Calculated properties

We ran r²SCAN+rVV10 on one Cr atom on a free-standing GaSe monolayer missing one Se atom from its upper face (landing site when arriving from above) and found that its net atomic charge of Cr from Bader analysis is 0.67 e, its Hirshfeld magnetic moment of Cr is 4.03 Bohr magnetons, its spin moment of the whole cell (N↑ − N↓) is 4 Bohr magnetons, its shortest chromium–gallium distance is 2.50 Å and its shortest chromium–selenium distance is 2.69 Å.
We ran rev-vdW-DF2 on one chromium atom on an unsupported, defect-free monolayer of 1H-NbS<sub>2</sub> (at its adsorption site) and found that its net atomic charge of Cr from Bader analysis is 0.94 e, its Hirshfeld magnetic moment of Cr is 2.69 Bohr magnetons, its spin moment of the whole cell (N↑ − N↓) is 2.5 Bohr magnetons, its shortest chromium–sulfur distance is 2.18 Å and its shortest chromium–niobium distance is 2.92 Å.
We ran r²SCAN+rVV10 on one Cr atom on free-standing pristine monolayer GaS (where it lands) and found that its net atomic charge of Cr from Bader analysis is 0.88 e, its Hirshfeld magnetic moment of Cr is 3.82 Bohr magnetons, its spin moment of the whole cell (N↑ − N↓) is 4 Bohr magnetons, its shortest chromium–sulfur distance is 2.27 Å and its shortest chromium–gallium distance is 2.42 Å.
We ran r²SCAN+rVV10 on single Cr atom on freestanding 1H-WS<sub>2</sub> monolayer with two adjacent S column vacancies (four S atoms missing) (at its adsorption site) and found that its net atomic charge of Cr from Bader analysis is 0.75 e, its Hirshfeld magnetic moment of Cr is 4.08 Bohr magnetons, its spin moment of the whole cell (N↑ − N↓) is 4 Bohr magnetons, its shortest chromium–sulfur distance is 2.58 Å and its shortest chromium–tungsten distance is 2.65 Å.
We ran r²SCAN on r²SCAN+rVV10 geometries on a Cr atom (bonded to 6 C) of intact adsorbed Cr(CO)6 on Si(100)-p(2×2) (clean, buckled dimers) (at a coverage of 0.85/nm²) and found that its initial-state Bader charge of Cr (no core hole) is 1.23 e.
When a chromium dopant on an aluminum site (Cr<sub>Al</sub>) in CuAl<sub>2</sub> (copper dialuminide) [I4/mcm, tetragonal] is calculated with DFT-r2SCAN, the q<sub>Bader</sub>(Cr) is 0.40 e, the local magnetic moment on Cr is 3.47 Bohr magnetons, the trace of the relaxation volume tensor is -0.7 Å^3, the closest Cr-Cu contact is 2.66 Å and the closest Cr-Al contact is 2.68 Å.
We ran DFT-r2SCAN on Cr on Ir's site at the intrinsic stacking fault on (111) in Ir [Fm-3m] and found that its QTAIM charge of Cr in the site adjacent to the fault plane is 1.12 e, its d<sub>NN</sub>(Cr), site closest to fault plane is 2.696 Å, its Q<sub>Bader</sub>(Cr), far from the fault is 1.13 e, its shortest bond length of Cr in the bulk-like region away from the fault is 2.695 Å and its V<sub>rel</sub> (far from the fault) is -1.6 Å^3.
We ran r²SCAN+rVV10 on one chromium atom on free-standing monolayer 1H-MoS<sub>2</sub> with oxygen in place of one sulfur of the upper face (initial adsorption site, atom arriving from below) and found that its net atomic charge of Cr from Bader analysis is 0.78 e, its Hirshfeld magnetic moment of Cr is 4.55 Bohr magnetons, its spin moment of the whole cell (N↑ − N↓) is 6 Bohr magnetons, its shortest chromium–sulfur distance is 2.40 Å and its shortest chromium–molybdenum distance is 3.09 Å.
We ran r²SCAN+rVV10 on one Cr atom on free-standing monolayer 1H-WSe2 with a vacancy of one W and three of its Se neighbours (cut from the upper face) (where it lands from above) and found that its net atomic charge of Cr from Bader analysis is 0.86 e, its Hirshfeld magnetic moment of Cr is 3.02 Bohr magnetons, its spin moment of the whole cell (N↑ − N↓) is 2 Bohr magnetons, its shortest chromium–selenium distance is 2.42 Å and its shortest chromium–tungsten distance is 2.89 Å.
We ran r²SCAN+rVV10 on one Cr atom on free-standing monolayer 1H-MoTe2 with O in place of one Te of the upper face (where it lands from below) and found that its net atomic charge of Cr from Bader analysis is 0.54 e, its Hirshfeld magnetic moment of Cr is 4.74 Bohr magnetons, its spin moment of the whole cell (N↑ − N↓) is 6 Bohr magnetons and its shortest chromium–tellurium distance is 2.73 Å.
When one Cr atom on free-standing monolayer h-BN with a Stone-Wales defect (where it lands from above) is calculated with r²SCAN+rVV10 (remark: the atom heals the defect), the net atomic charge of Cr from Bader analysis is 0.24 e, the Hirshfeld magnetic moment of Cr is 5.39 Bohr magnetons, the spin moment of the whole cell (N↑ − N↓) is 6 Bohr magnetons and the shortest chromium–boron distance is 2.52 Å.
We ran r²SCAN+rVV10 on single Cr atom on S-deficient freestanding monolayer 1T-PtS<sub>2</sub>, one S atom removed from the top surface (initial adsorption site, atom arriving from below) and found that its net atomic charge of Cr from Bader analysis is 1.09 e, its Hirshfeld magnetic moment of Cr is 3.87 Bohr magnetons, its spin moment of the whole cell (N↑ − N↓) is 4 Bohr magnetons, its shortest chromium–sulfur distance is 2.25 Å and its shortest chromium–platinum distance is 2.56 Å.
When cleavage through a sheet of Cr on Cu sites in the (111) plane of Cu [Fm-3m] (4.52 Cr per nm² or 1 per 4 primitive cells of the plane, neutral cell, cut between atomic planes 2.06 Å apart, with Cr on the relaxed surface after cleaving) is calculated with DFT-r2SCAN, the q<sub>Bader</sub>(Cr) is 0.66 e, the closest Cr-Cu contact is 2.54 Å, the vertical position of Cr with respect to the outermost host atom (positive outward) is 0.26 Å and the local magnetic moment on Cr is 3.46 Bohr magnetons.
When single Cr atom on suspended single-layer 1H-MoSe<sub>2</sub> with one V_Se in the top face (landing site when arriving from above) is calculated with r²SCAN+rVV10, the net atomic charge of Cr from Bader analysis is 0.66 e, the Hirshfeld magnetic moment of Cr is 4.11 Bohr magnetons, the spin moment of the whole cell (N↑ − N↓) is 4 Bohr magnetons and the shortest chromium–molybdenum distance is 2.71 Å.
When Cr on Ru's site at the top of the slip by 1/3[1-100] on (0001) in Ru (ruthenium metal) [P6<sub>3</sub>/mmc, hexagonal] is calculated with DFT-r2SCAN (remark: this method probably overstates the magnetism), the QTAIM charge of Cr in the site adjacent to the fault plane is 0.85 e, the d<sub>NN</sub>(Cr), site closest to fault plane is 2.622 Å, the Q<sub>Bader</sub>(Cr), far from the fault is 0.86 e, the shortest bond length of Cr in the bulk-like region away from the fault is 2.625 Å and the V<sub>rel</sub> (far from the fault) is -1.0 Å^3.